Computed values

* RuNaF6 (No. 149): r2SCAN meta-GGA maximum spin magnetic moment on a single atom 1.840 μB
* Si5C3Ge2 (No. 44): OFR2 (remark: doubtful: it relaxed to a cell whose proportions differ from the given one's by over 8%) electronic density of states near the Fermi level (within about 0.4 eV) 0.105 states/eV per atom
* Ni3AuSn2 (P6/mmm): rSCAN (remark: doubtful: it includes the strain energy of another functional's geometry) E_f -0.07 eV atom⁻¹
* ordered Ba0.5Ca0.5IrGe3 (No. 38): HSE06 hybrid DFT atomic volume 20.3 Å3/atom